Relaxed structures from a DFT study of these cases:
- a 2-atom Bi cluster on β-Si3N4(10-10) with 4.5 NH2 and 4.5 NH per nm²
- a single Bi adatom on β-Si3N4(10-10) with 4.5 NH2 and 4.5 NH per nm²
- a 3-atom Bi cluster on β-Si3N4(10-10) with 4.5 NH2 and 4.5 NH per nm²
- a 4-atom Bi cluster on β-Si3N4(10-10) with 4.5 NH2 and 4.5 NH per nm²
- a 5-atom Bi cluster on β-Si3N4(10-10) with 4.5 NH2 and 4.5 NH per nm²
- a 6-atom Bi cluster on β-Si3N4(10-10) with 4.5 NH2 and 4.5 NH per nm²

They can include metastable forms and reference structures, such as a clean host or a free molecule. Learned potentials proposed many of the starting structures, and made any amorphous part.

A slab (Bi5H30N54Si36, net moment 1 μB), relaxed in PBEsol with the first 48 atoms held:
125
Lattice="11.5584 0 0 -1.5723 11.451 0 0 0 27.6" pbc="T T F"
H 10.956 0.417 2
H 8.768 2.326 2
H 6.58 4.234 2
H 4.391 6.142 2
H 2.203 8.051 2
H 0.014 9.96 2
H 4.838 0.961 3.159
H 2.649 2.87 3.159
H 0.461 4.778 3.159
H 9.831 6.686 3.159
H 7.642 8.595 3.159
H 5.454 10.504 3.159
Si 10.872 0.317 3.477
Si 8.683 2.225 3.477
Si 6.495 4.134 3.477
Si 4.306 6.042 3.477
Si 2.118 7.951 3.477
Si -0.071 9.859 3.477
N 5.232 0.477 3.956
N 9.247 0.663 3.975
N 3.044 2.386 3.956
N 7.058 2.571 3.975
N 0.855 4.294 3.956
N 4.87 4.48 3.975
N 10.225 6.203 3.956
N 2.681 6.388 3.975
N 8.037 8.111 3.956
N 0.493 8.297 3.975
N 5.848 10.02 3.956
N 9.863 10.205 3.975
N 0.355 1.511 4.179
N 9.725 3.42 4.179
N 7.536 5.328 4.179
N 5.348 7.237 4.179
N 3.159 9.145 4.179
N 0.971 11.054 4.179
Si 1.998 1.186 4.629
Si -0.19 3.095 4.629
Si 9.18 5.004 4.629
Si 6.991 6.912 4.629
Si 4.803 8.82 4.629
Si 2.614 10.729 4.629
Si 6.138 1.516 4.997
Si 3.95 3.425 4.997
Si 1.761 5.333 4.997
Si -0.427 7.242 4.997
Si 8.943 9.15 4.997
Si 6.754 11.059 4.997
N 5.066 2.512 5.95
N 2.878 4.422 5.95
N 7.252 0.602 5.952
N 0.687 6.327 5.952
N 10.058 8.236 5.953
N 7.869 10.144 5.951
N 2.13 1.271 6.365
N -0.059 3.179 6.365
N 9.309 5.084 6.364
N 7.121 6.993 6.365
N 4.934 8.902 6.365
N 2.747 10.812 6.364
Si 3.243 0.344 7.318
Si 1.052 2.254 7.323
Si 10.422 4.16 7.322
Si 8.236 6.07 7.323
Si 6.049 7.979 7.323
Si 3.861 9.887 7.322
Si 7.372 0.726 7.684
Si 5.187 2.635 7.68
Si 2.993 4.541 7.682
Si 0.804 6.449 7.684
Si 10.174 8.359 7.686
Si 7.987 10.268 7.684
N 9.003 0.391 8.165
N 6.817 2.301 8.164
N 4.627 4.206 8.165
N 2.438 6.114 8.165
N 0.249 8.021 8.172
N 9.621 9.933 8.165
N 4.151 1.411 8.337
N 1.974 3.309 8.345
N -0.229 5.228 8.329
N 9.137 7.14 8.336
N 6.949 9.05 8.337
N 4.759 10.96 8.339
N 0.159 1.209 8.384
N 9.533 3.119 8.391
N 7.344 5.028 8.392
N 5.155 6.935 8.39
N 2.965 8.844 8.386
N 0.778 10.754 8.384
Si 10.091 1.542 8.88
Si 7.904 3.452 8.881
Si 5.714 5.359 8.871
Si 3.525 7.269 8.874
Si 1.335 9.18 8.871
Si -0.852 11.088 8.877
H 2.513 2.741 9.014
H 4.645 0.871 9.058
H 0.178 4.742 9.137
H 9.581 6.636 9.11
H 7.402 8.542 9.104
H 5.218 10.446 9.099
N 10.037 1.276 10.59
N 7.851 3.19 10.593
N 5.661 5.093 10.583
N 3.442 7.023 10.592
N 1.286 8.934 10.592
N -0.904 10.828 10.591
H 2.56 7.43 10.949
H 0.345 9.163 10.948
H 9.103 1.496 10.962
H 6.945 3.497 10.979
H 4.73 5.263 10.985
H 9.737 11.124 10.958
H 10.724 1.832 11.116
H 8.6 3.659 11.108
H 6.348 5.625 11.122
H 4.222 7.434 11.111
H 1.947 9.536 11.092
H -0.18 11.349 11.102
Bi 1.718 4.295 11.759
Bi 3.673 2.03 12
Bi 1.094 2.019 13.591
Bi 5.04 3.416 14.257
Bi 2.319 4.532 14.714

A slab (Bi5H30N54Si36, net moment 1 μB), relaxed in rev-vdW-DF2 with the first 48 atoms held:
125
Lattice="11.5584 0 0 -1.5723 11.451 0 0 0 27.6" pbc="T T F"
H 10.956 0.417 2
H 8.768 2.326 2
H 6.58 4.234 2
H 4.391 6.142 2
H 2.203 8.051 2
H 0.014 9.96 2
H 4.838 0.961 3.159
H 2.649 2.87 3.159
H 0.461 4.778 3.159
H 9.831 6.686 3.159
H 7.642 8.595 3.159
H 5.454 10.504 3.159
Si 10.872 0.317 3.477
Si 8.683 2.225 3.477
Si 6.495 4.134 3.477
Si 4.306 6.042 3.477
Si 2.118 7.951 3.477
Si -0.071 9.859 3.477
N 5.232 0.477 3.956
N 9.247 0.663 3.975
N 3.044 2.386 3.956
N 7.058 2.571 3.975
N 0.855 4.294 3.956
N 4.87 4.48 3.975
N 10.225 6.203 3.956
N 2.681 6.388 3.975
N 8.037 8.111 3.956
N 0.493 8.297 3.975
N 5.848 10.02 3.956
N 9.863 10.205 3.975
N 0.355 1.511 4.179
N 9.725 3.42 4.179
N 7.536 5.328 4.179
N 5.348 7.237 4.179
N 3.159 9.145 4.179
N 0.971 11.054 4.179
Si 1.998 1.186 4.629
Si -0.19 3.095 4.629
Si 9.18 5.004 4.629
Si 6.991 6.912 4.629
Si 4.803 8.82 4.629
Si 2.614 10.729 4.629
Si 6.138 1.516 4.997
Si 3.95 3.425 4.997
Si 1.761 5.333 4.997
Si -0.427 7.242 4.997
Si 8.943 9.15 4.997
Si 6.754 11.059 4.997
N 7.25 0.6 5.956
N 5.065 2.512 5.954
N 2.878 4.422 5.954
N 0.687 6.326 5.956
N 10.057 8.234 5.956
N 7.867 10.142 5.954
N 2.124 1.268 6.369
N -0.063 3.177 6.369
N 9.305 5.082 6.368
N 7.119 6.992 6.368
N 4.931 8.902 6.369
N 2.741 10.809 6.368
Si 3.247 0.351 7.328
Si 1.056 2.261 7.333
Si 10.427 4.167 7.331
Si 8.242 6.077 7.331
Si 6.055 7.988 7.33
Si 3.866 9.896 7.331
Si 7.384 0.74 7.689
Si 5.199 2.648 7.686
Si 3.006 4.556 7.687
Si 0.818 6.464 7.69
Si 10.187 8.373 7.691
Si 8 10.282 7.688
N 9.021 0.411 8.162
N 6.834 2.32 8.168
N 4.642 4.224 8.169
N 2.455 6.134 8.171
N 0.266 8.041 8.173
N 9.638 9.954 8.162
N 4.155 1.43 8.331
N 1.976 3.33 8.339
N -0.223 5.246 8.324
N 9.143 7.159 8.332
N 6.954 9.07 8.332
N 4.764 10.979 8.335
N 0.176 1.231 8.426
N 9.549 3.139 8.429
N 7.359 5.048 8.424
N 5.171 6.955 8.42
N 2.98 8.865 8.421
N 0.794 10.775 8.424
Si 10.099 1.555 8.903
Si 7.915 3.467 8.906
Si 5.724 5.375 8.892
Si 3.539 7.287 8.898
Si 1.346 9.194 8.896
Si -0.843 11.1 8.902
H 4.554 0.951 9.14
H 2.437 2.809 9.092
H 0.08 4.83 9.206
H 9.484 6.724 9.191
H 7.304 8.631 9.185
H 5.121 10.533 9.181
N 10.021 1.257 10.611
N 7.848 3.186 10.62
N 5.66 5.095 10.606
N 3.46 7.027 10.618
N 1.28 8.919 10.617
N -0.916 10.807 10.613
H 9.084 1.441 10.983
H 6.944 3.47 11.014
H 4.733 5.254 11.009
H 2.58 7.402 10.996
H 0.338 9.108 10.979
H 9.725 11.075 10.989
H 4.237 7.433 11.145
H 1.931 9.506 11.147
H 10.691 1.804 11.165
H 8.592 3.638 11.156
H 6.347 5.614 11.159
H -0.197 11.302 11.151
Bi 1.645 4.287 11.79
Bi 3.644 2.016 12.007
Bi 1.077 2.004 13.67
Bi 5.062 3.443 14.244
Bi 2.318 4.562 14.753

A slab (Bi6H30N54Si36), relaxed in r2SCAN+rVV10 with the first 48 atoms held:
126
Lattice="11.5584 0 0 -1.5723 11.451 0 0 0 27.6" pbc="T T F"
H 10.956 0.417 2
H 8.768 2.326 2
H 6.58 4.234 2
H 4.391 6.142 2
H 2.203 8.051 2
H 0.014 9.96 2
H 4.838 0.961 3.159
H 2.649 2.87 3.159
H 0.461 4.778 3.159
H 9.831 6.686 3.159
H 7.642 8.595 3.159
H 5.454 10.504 3.159
Si 10.872 0.317 3.477
Si 8.683 2.225 3.477
Si 6.495 4.134 3.477
Si 4.306 6.042 3.477
Si 2.118 7.951 3.477
Si -0.071 9.859 3.477
N 5.232 0.477 3.956
N 9.247 0.663 3.975
N 3.044 2.386 3.956
N 7.058 2.571 3.975
N 0.855 4.294 3.956
N 4.87 4.48 3.975
N 10.225 6.203 3.956
N 2.681 6.388 3.975
N 8.037 8.111 3.956
N 0.493 8.297 3.975
N 5.848 10.02 3.956
N 9.863 10.205 3.975
N 0.355 1.511 4.179
N 9.725 3.42 4.179
N 7.536 5.328 4.179
N 5.348 7.237 4.179
N 3.159 9.145 4.179
N 0.971 11.054 4.179
Si 1.998 1.186 4.629
Si -0.19 3.095 4.629
Si 9.18 5.004 4.629
Si 6.991 6.912 4.629
Si 4.803 8.82 4.629
Si 2.614 10.729 4.629
Si 6.138 1.516 4.997
Si 3.95 3.425 4.997
Si 1.761 5.333 4.997
Si -0.427 7.242 4.997
Si 8.943 9.15 4.997
Si 6.754 11.059 4.997
N 7.253 0.604 5.945
N 5.064 2.509 5.948
N 2.875 4.417 5.948
N 0.685 6.325 5.947
N 10.055 8.234 5.947
N 7.869 10.146 5.944
N 2.12 1.262 6.358
N -0.064 3.174 6.359
N 9.306 5.084 6.359
N 7.116 6.989 6.358
N 4.924 8.895 6.358
N 2.735 10.805 6.358
Si 3.236 0.339 7.311
Si 1.051 2.249 7.311
Si 10.423 4.16 7.31
Si 8.233 6.068 7.309
Si 6.04 7.973 7.307
Si 3.85 9.88 7.308
Si 7.369 0.722 7.672
Si 5.18 2.63 7.676
Si 2.991 4.542 7.676
Si 0.805 6.451 7.674
Si 10.175 8.358 7.674
Si 7.987 10.266 7.67
N 0.249 8.025 8.149
N 9.001 0.387 8.152
N 6.814 2.296 8.158
N 4.624 4.203 8.159
N 2.438 6.117 8.152
N 9.619 9.933 8.152
N 4.139 1.416 8.3
N 1.949 3.327 8.308
N -0.237 5.237 8.308
N 9.132 7.144 8.31
N 6.953 9.043 8.3
N 4.765 10.95 8.295
N 0.157 1.209 8.374
N 9.527 3.116 8.368
N 7.336 5.027 8.367
N 5.151 6.936 8.373
N 2.962 8.845 8.378
N 0.774 10.752 8.378
Si 10.086 1.542 8.844
Si 7.901 3.456 8.847
Si 5.708 5.362 8.849
Si 3.522 7.271 8.859
Si 1.332 9.177 8.857
Si -0.855 11.086 8.857
H 2.31 2.884 9.143
H 0.129 4.791 9.139
H 9.505 6.692 9.135
H 7.368 8.556 9.085
H 5.157 10.488 9.107
H 4.467 0.991 9.16
N 10.033 1.294 10.557
N 7.851 3.238 10.567
N 5.665 5.11 10.564
N 3.48 7.008 10.565
N 1.277 8.907 10.562
N -0.904 10.833 10.567
H 6.979 3.613 10.94
H 4.738 5.296 10.939
H 9.12 1.494 10.957
H 2.584 7.26 10.972
H 0.363 9.109 10.953
H 9.763 11.115 10.965
H 10.724 1.819 11.082
H 8.621 3.68 11.057
H 6.315 5.701 11.073
H 4.214 7.471 11.092
H 1.968 9.425 11.097
H -0.161 11.291 11.082
Bi 5.934 0.472 11.737
Bi 6.493 9.817 11.795
Bi 4.048 9.511 13.558
Bi 7.328 1.98 13.976
Bi 7.909 11.332 14.026
Bi 5.477 11.032 15.775

A slab (Bi6H30N54Si36), relaxed in r2SCAN+rVV10 with the first 48 atoms held:
126
Lattice="11.5584 0 0 -1.5723 11.451 0 0 0 27.6" pbc="T T F"
H 10.956 0.417 2
H 8.768 2.326 2
H 6.58 4.234 2
H 4.391 6.142 2
H 2.203 8.051 2
H 0.014 9.96 2
H 4.838 0.961 3.159
H 2.649 2.87 3.159
H 0.461 4.778 3.159
H 9.831 6.686 3.159
H 7.642 8.595 3.159
H 5.454 10.504 3.159
Si 10.872 0.317 3.477
Si 8.683 2.225 3.477
Si 6.495 4.134 3.477
Si 4.306 6.042 3.477
Si 2.118 7.951 3.477
Si -0.071 9.859 3.477
N 5.232 0.477 3.956
N 9.247 0.663 3.975
N 3.044 2.386 3.956
N 7.058 2.571 3.975
N 0.855 4.294 3.956
N 4.87 4.48 3.975
N 10.225 6.203 3.956
N 2.681 6.388 3.975
N 8.037 8.111 3.956
N 0.493 8.297 3.975
N 5.848 10.02 3.956
N 9.863 10.205 3.975
N 0.355 1.511 4.179
N 9.725 3.42 4.179
N 7.536 5.328 4.179
N 5.348 7.237 4.179
N 3.159 9.145 4.179
N 0.971 11.054 4.179
Si 1.998 1.186 4.629
Si -0.19 3.095 4.629
Si 9.18 5.004 4.629
Si 6.991 6.912 4.629
Si 4.803 8.82 4.629
Si 2.614 10.729 4.629
Si 6.138 1.516 4.997
Si 3.95 3.425 4.997
Si 1.761 5.333 4.997
Si -0.427 7.242 4.997
Si 8.943 9.15 4.997
Si 6.754 11.059 4.997
N 7.252 0.602 5.946
N 5.064 2.509 5.949
N 2.874 4.416 5.947
N 0.684 6.324 5.946
N 10.055 8.234 5.947
N 7.87 10.147 5.944
N 2.123 1.264 6.359
N -0.064 3.174 6.359
N 9.306 5.084 6.359
N 7.115 6.988 6.358
N 4.926 8.897 6.357
N 2.736 10.804 6.357
Si 3.237 0.339 7.311
Si 1.052 2.25 7.31
Si 10.422 4.16 7.309
Si 8.231 6.067 7.309
Si 6.038 7.972 7.307
Si 3.851 9.879 7.309
Si 7.367 0.719 7.674
Si 5.178 2.63 7.678
Si 2.991 4.54 7.675
Si 0.803 6.449 7.673
Si 10.174 8.357 7.675
Si 7.984 10.263 7.671
N 2.434 6.114 8.148
N 0.247 8.024 8.149
N 9.001 0.386 8.151
N 6.811 2.292 8.163
N 4.623 4.204 8.158
N 9.615 9.93 8.156
N 4.137 1.415 8.308
N 1.949 3.325 8.31
N -0.24 5.235 8.311
N 9.132 7.141 8.313
N 6.956 9.037 8.301
N 4.761 10.95 8.293
N 0.155 1.206 8.367
N 9.524 3.116 8.364
N 7.336 5.025 8.368
N 5.147 6.934 8.37
N 2.961 8.842 8.373
N 0.771 10.75 8.372
Si 10.086 1.543 8.839
Si 7.896 3.454 8.843
Si 5.707 5.362 8.854
Si 3.518 7.266 8.853
Si 1.333 9.176 8.855
Si -0.856 11.085 8.85
H 4.494 0.974 9.148
H 2.32 2.877 9.138
H 0.141 4.78 9.131
H 9.528 6.674 9.12
H 7.394 8.533 9.063
H 5.08 10.537 9.162
N 10.02 1.32 10.559
N 7.858 3.219 10.564
N 5.675 5.112 10.566
N 3.466 6.99 10.555
N 1.291 8.915 10.56
N -0.894 10.843 10.561
H 9.149 1.7 10.928
H 6.947 3.466 10.944
H 2.544 7.164 10.945
H 4.77 5.359 10.959
H 0.404 9.171 10.98
H 9.766 11.048 10.984
H 10.789 1.743 11.066
H 8.552 3.769 11.062
H 6.383 5.634 11.071
H 4.128 7.542 11.094
H 2.045 9.351 11.079
H -0.171 11.33 11.077
Bi 6.972 9.94 11.78
Bi 6.152 0.318 11.952
Bi 5.64 7.964 13.742
Bi 8.441 0.646 13.872
Bi 3.251 9.78 13.89
Bi 5.539 10.141 15.802

A slab (Bi6H30N54Si36), relaxed in r2SCAN+rVV10 with the first 48 atoms held:
126
Lattice="11.5584 0 0 -1.5723 11.451 0 0 0 27.6" pbc="T T F"
H 10.956 0.417 2
H 8.768 2.326 2
H 6.58 4.234 2
H 4.391 6.142 2
H 2.203 8.051 2
H 0.014 9.96 2
H 4.838 0.961 3.159
H 2.649 2.87 3.159
H 0.461 4.778 3.159
H 9.831 6.686 3.159
H 7.642 8.595 3.159
H 5.454 10.504 3.159
Si 10.872 0.317 3.477
Si 8.683 2.225 3.477
Si 6.495 4.134 3.477
Si 4.306 6.042 3.477
Si 2.118 7.951 3.477
Si -0.071 9.859 3.477
N 5.232 0.477 3.956
N 9.247 0.663 3.975
N 3.044 2.386 3.956
N 7.058 2.571 3.975
N 0.855 4.294 3.956
N 4.87 4.48 3.975
N 10.225 6.203 3.956
N 2.681 6.388 3.975
N 8.037 8.111 3.956
N 0.493 8.297 3.975
N 5.848 10.02 3.956
N 9.863 10.205 3.975
N 0.355 1.511 4.179
N 9.725 3.42 4.179
N 7.536 5.328 4.179
N 5.348 7.237 4.179
N 3.159 9.145 4.179
N 0.971 11.054 4.179
Si 1.998 1.186 4.629
Si -0.19 3.095 4.629
Si 9.18 5.004 4.629
Si 6.991 6.912 4.629
Si 4.803 8.82 4.629
Si 2.614 10.729 4.629
Si 6.138 1.516 4.997
Si 3.95 3.425 4.997
Si 1.761 5.333 4.997
Si -0.427 7.242 4.997
Si 8.943 9.15 4.997
Si 6.754 11.059 4.997
N 7.261 0.603 5.949
N 5.07 2.512 5.949
N 10.055 8.228 5.944
N 7.869 10.143 5.947
N 2.881 4.421 5.952
N 0.688 6.325 5.951
N 2.11 1.271 6.352
N -0.076 3.179 6.358
N 9.299 5.095 6.36
N 7.109 6.999 6.356
N 4.915 8.907 6.351
N 2.727 10.818 6.35
Si 3.241 0.362 7.306
Si 1.061 2.273 7.306
Si 10.432 4.188 7.31
Si 8.247 6.103 7.31
Si 6.05 8.005 7.302
Si 3.86 9.912 7.301
Si 7.386 0.732 7.676
Si 5.192 2.638 7.675
Si 3.006 4.556 7.681
Si 0.817 6.471 7.679
Si 10.197 8.378 7.666
Si 7.999 10.275 7.673
N 0.275 8.058 8.139
N 9.641 9.955 8.127
N 9.03 0.408 8.173
N 6.837 2.313 8.151
N 4.652 4.223 8.164
N 2.457 6.136 8.166
N 4.149 1.438 8.271
N 1.964 3.347 8.283
N -0.219 5.255 8.296
N 9.159 7.169 8.279
N 6.956 9.073 8.271
N 4.771 10.981 8.268
N 0.17 1.243 8.392
N 9.529 3.155 8.384
N 7.355 5.073 8.404
N 5.153 6.969 8.372
N 2.969 8.888 8.376
N 0.779 10.794 8.389
Si 10.101 1.581 8.833
Si 7.891 3.486 8.836
Si 5.715 5.399 8.832
Si 3.521 7.319 8.838
Si -0.855 11.107 8.844
Si 1.34 9.218 8.866
H 2.096 3.071 9.25
H 0.012 4.905 9.216
H 4.179 1.239 9.265
H 9.224 6.955 9.263
H 6.915 8.94 9.276
H 4.77 10.81 9.268
N -0.982 10.816 10.53
N 10.046 1.532 10.617
N 7.791 3.255 10.555
N 5.59 5.318 10.605
N 3.506 7.114 10.565
N 1.294 8.946 10.569
H 4.785 5.96 10.8
H 9.367 2.263 10.876
H 6.959 2.792 10.901
H 9.697 10.485 10.905
H 10.963 1.777 10.987
H 6.406 5.755 11.028
H 2.568 7.114 10.952
H 4.023 7.85 11.044
H 0.409 9.244 10.97
H 2.04 9.4 11.085
H 8.002 4.043 11.153
H -0.496 11.409 11.191
Bi 3.926 1.213 12.094
Bi 7.398 8.744 12.137
Bi 4.993 10.525 12.116
Bi 1.904 3.413 12.197
Bi 9.218 0.131 12.631
Bi 4.704 3.963 12.627

A slab (Bi6H30N54Si36), relaxed in r2SCAN+rVV10 with the first 48 atoms held:
126
Lattice="11.5584 0 0 -1.5723 11.451 0 0 0 27.6" pbc="T T F"
H 10.956 0.417 2
H 8.768 2.326 2
H 6.58 4.234 2
H 4.391 6.142 2
H 2.203 8.051 2
H 0.014 9.96 2
H 4.838 0.961 3.159
H 2.649 2.87 3.159
H 0.461 4.778 3.159
H 9.831 6.686 3.159
H 7.642 8.595 3.159
H 5.454 10.504 3.159
Si 10.872 0.317 3.477
Si 8.683 2.225 3.477
Si 6.495 4.134 3.477
Si 4.306 6.042 3.477
Si 2.118 7.951 3.477
Si -0.071 9.859 3.477
N 5.232 0.477 3.956
N 9.247 0.663 3.975
N 3.044 2.386 3.956
N 7.058 2.571 3.975
N 0.855 4.294 3.956
N 4.87 4.48 3.975
N 10.225 6.203 3.956
N 2.681 6.388 3.975
N 8.037 8.111 3.956
N 0.493 8.297 3.975
N 5.848 10.02 3.956
N 9.863 10.205 3.975
N 0.355 1.511 4.179
N 9.725 3.42 4.179
N 7.536 5.328 4.179
N 5.348 7.237 4.179
N 3.159 9.145 4.179
N 0.971 11.054 4.179
Si 1.998 1.186 4.629
Si -0.19 3.095 4.629
Si 9.18 5.004 4.629
Si 6.991 6.912 4.629
Si 4.803 8.82 4.629
Si 2.614 10.729 4.629
Si 6.138 1.516 4.997
Si 3.95 3.425 4.997
Si 1.761 5.333 4.997
Si -0.427 7.242 4.997
Si 8.943 9.15 4.997
Si 6.754 11.059 4.997
N 7.25 0.598 5.947
N 5.061 2.507 5.947
N 2.872 4.415 5.945
N 0.683 6.324 5.945
N 10.059 8.238 5.943
N 7.87 10.147 5.944
N 2.124 1.264 6.358
N -0.063 3.175 6.358
N 9.307 5.083 6.357
N 7.116 6.992 6.358
N 4.928 8.901 6.358
N 2.737 10.805 6.358
Si 3.237 0.338 7.309
Si 1.05 2.248 7.308
Si 10.418 4.155 7.308
Si 8.225 6.061 7.304
Si 6.036 7.971 7.309
Si 3.851 9.879 7.31
Si 7.365 0.719 7.676
Si 5.178 2.629 7.676
Si 2.99 4.537 7.673
Si 0.802 6.446 7.672
Si 10.174 8.354 7.67
Si 7.982 10.261 7.672
N 2.432 6.111 8.144
N 8.997 0.381 8.157
N 6.809 2.291 8.156
N 4.621 4.202 8.154
N 0.244 8.019 8.154
N 9.612 9.924 8.157
N 4.136 1.414 8.306
N 1.946 3.325 8.308
N -0.245 5.235 8.311
N 9.139 7.129 8.308
N 6.962 9.028 8.309
N 4.759 10.95 8.3
N 0.152 1.203 8.36
N 9.522 3.113 8.362
N 7.333 5.019 8.359
N 5.143 6.928 8.361
N 2.959 8.838 8.369
N 0.768 10.745 8.366
Si 10.084 1.542 8.843
Si 7.894 3.45 8.849
Si 3.517 7.262 8.849
Si -0.857 11.085 8.844
Si 5.707 5.358 8.853
Si 1.332 9.174 8.852
H 9.614 6.598 9.031
H 7.438 8.492 9.029
H 4.489 0.977 9.148
H 2.315 2.877 9.137
H 0.138 4.777 9.129
H 5.07 10.539 9.172
N 3.469 6.987 10.549
N 10.044 1.303 10.557
N 7.854 3.198 10.559
N 5.677 5.111 10.56
N 1.301 8.925 10.559
N -0.906 10.849 10.558
H 9.142 1.574 10.943
H 6.936 3.415 10.939
H 2.557 7.188 10.947
H 4.776 5.364 10.957
H 0.414 9.149 10.995
H 9.773 11.163 10.961
H 10.76 1.816 11.06
H 8.528 3.76 11.07
H 6.399 5.624 11.06
H 4.166 7.505 11.077
H 2.05 9.369 11.077
H -0.145 11.275 11.071
Bi 9.146 7.975 11.697
Bi 6.689 9.805 11.735
Bi 7.865 6.17 13.777
Bi 5.42 7.994 13.819
Bi 9.579 8.491 14.632
Bi 7.132 10.309 14.675

A slab (Bi6H30N54Si36), relaxed in r2SCAN+rVV10 with the first 48 atoms held:
126
Lattice="11.5584 0 0 -1.5723 11.451 0 0 0 27.6" pbc="T T F"
H 10.956 0.417 2
H 8.768 2.326 2
H 6.58 4.234 2
H 4.391 6.142 2
H 2.203 8.051 2
H 0.014 9.96 2
H 4.838 0.961 3.159
H 2.649 2.87 3.159
H 0.461 4.778 3.159
H 9.831 6.686 3.159
H 7.642 8.595 3.159
H 5.454 10.504 3.159
Si 10.872 0.317 3.477
Si 8.683 2.225 3.477
Si 6.495 4.134 3.477
Si 4.306 6.042 3.477
Si 2.118 7.951 3.477
Si -0.071 9.859 3.477
N 5.232 0.477 3.956
N 9.247 0.663 3.975
N 3.044 2.386 3.956
N 7.058 2.571 3.975
N 0.855 4.294 3.956
N 4.87 4.48 3.975
N 10.225 6.203 3.956
N 2.681 6.388 3.975
N 8.037 8.111 3.956
N 0.493 8.297 3.975
N 5.848 10.02 3.956
N 9.863 10.205 3.975
N 0.355 1.511 4.179
N 9.725 3.42 4.179
N 7.536 5.328 4.179
N 5.348 7.237 4.179
N 3.159 9.145 4.179
N 0.971 11.054 4.179
Si 1.998 1.186 4.629
Si -0.19 3.095 4.629
Si 9.18 5.004 4.629
Si 6.991 6.912 4.629
Si 4.803 8.82 4.629
Si 2.614 10.729 4.629
Si 6.138 1.516 4.997
Si 3.95 3.425 4.997
Si 1.761 5.333 4.997
Si -0.427 7.242 4.997
Si 8.943 9.15 4.997
Si 6.754 11.059 4.997
N 7.254 0.605 5.943
N 5.066 2.513 5.944
N 2.873 4.415 5.947
N 0.685 6.324 5.947
N 10.054 8.232 5.945
N 7.864 10.141 5.945
N 2.123 1.267 6.359
N -0.069 3.17 6.358
N 9.305 5.082 6.358
N 7.118 6.992 6.358
N 4.929 8.899 6.358
N 2.738 10.809 6.358
Si 3.231 0.339 7.309
Si 1.045 2.245 7.31
Si 10.418 4.155 7.309
Si 8.232 6.066 7.308
Si 6.041 7.973 7.308
Si 3.847 9.877 7.304
Si 7.37 0.722 7.668
Si 5.177 2.629 7.671
Si 2.988 4.537 7.675
Si 0.801 6.447 7.676
Si 10.172 8.355 7.673
Si 7.984 10.263 7.672
N 9.614 9.929 8.144
N 8.998 0.386 8.152
N 6.808 2.291 8.156
N 4.62 4.199 8.157
N 2.433 6.109 8.157
N 0.245 8.02 8.154
N 4.16 1.394 8.311
N 1.955 3.317 8.296
N -0.243 5.233 8.305
N 9.126 7.144 8.307
N 6.936 9.053 8.31
N 4.76 10.948 8.308
N 0.154 1.206 8.372
N 9.523 3.112 8.368
N 7.334 5.021 8.361
N 5.145 6.931 8.362
N 2.957 8.837 8.361
N 0.767 10.746 8.362
Si 7.897 3.451 8.845
Si 5.708 5.36 8.843
Si -0.859 11.08 8.85
Si 10.085 1.54 8.852
Si 3.517 7.268 8.85
Si 1.331 9.176 8.854
H 4.654 0.846 9.009
H 5.231 10.42 9.036
H 9.49 6.701 9.141
H 7.313 8.6 9.133
H 2.24 2.924 9.185
H 0.097 4.806 9.157
N 10.05 1.286 10.559
N 7.848 3.212 10.557
N 5.67 5.121 10.557
N 3.478 7.016 10.56
N 1.3 8.929 10.561
N -0.909 10.803 10.55
H 4.772 5.394 10.95
H 2.563 7.239 10.942
H 9.735 11.001 10.945
H 9.159 1.502 10.99
H 6.969 3.521 10.966
H 0.399 9.183 10.957
H 10.792 1.732 11.083
H 8.612 3.63 11.073
H 6.394 5.62 11.06
H 4.157 7.572 11.071
H 2.02 9.442 11.063
H -0.217 11.327 11.079
Bi 6.284 0.336 11.696
Bi 3.855 2.198 11.684
Bi 2.558 0.478 13.828
Bi 3.401 10.068 13.832
Bi 6.729 0.935 14.614
Bi 4.311 2.793 14.605
